Calculated properties

Q: What does RPBE//rev-vdW-DF2 give for cyclo[CCCH2CH2CCCH2CH]* + * → cyclo[CCCH2CH2CCCHCH]* + H* over Ir(100)?
A: The transition-state energy relative to the adsorbed reactant is 1.17 eV.

Task: estimate the r2SCAN+rVV10//rev-vdW-DF2 result for the reaction Ru(CH2CHCH2)2(cod)* → Ru(CH2CHCH2)(cod)* + CH2CHCH2* on Ru(0001) precovered with 7.5 NH per nm² (1.59 nm² cell, cod: 1,5-cyclooctadiene) (remark: the same calculation in rev-vdW-DF2 missed its lab check on clean surfaces' barriers; the layer has a lower arrangement that the search missed).
Answer: transition-state energy relative to the adsorbed reactant 1.38 eV and transition-state energy relative to the gas-phase reactant 0.31 eV

Task: estimate the r2SCAN+rVV10//rev-vdW-DF2 result for the elementary step MoO(OH)I2* + * → MoOI2* + OH* on Mo(111) (remark: the same calculation in rev-vdW-DF2 missed its lab check).
Answer: transition-state energy relative to the adsorbed reactant 0.40 eV

Task: estimate the r2SCAN+rVV10//rev-vdW-DF2 result for the surface reaction SiHOC(CH3)(CHC(CH3)(O))_ads → acac_ads + SiH_ads on Rh(100) (acac: acetylacetonate) (remark: the same calculation in rev-vdW-DF2 missed its lab check; the barrier may be too low, as DFT didn't follow the whole path).
Answer: transition-state energy relative to the adsorbed reactant 0.45 eV

Task: estimate the r2SCAN+rVV10//rev-vdW-DF2 result for the reaction Ni(iPr-amd)2* → Ni(iPr-amd)* + iPr-amd* on Al/Ni-terminated NiAl(110) precovered with 7.3 CH3 per nm² (1.64 nm² cell, iPr-amd: N,N'-diisopropylacetamidinate) (remark: the same calculation in rev-vdW-DF2 missed its lab check on clean surfaces' barriers; the barrier may be too high, as the path starts above the reactants' lowest state; only an estimate, as no saddle converged).
Answer: transition-state energy relative to the adsorbed reactant 2.50 eV and transition-state energy relative to the gas-phase reactant 1.27 eV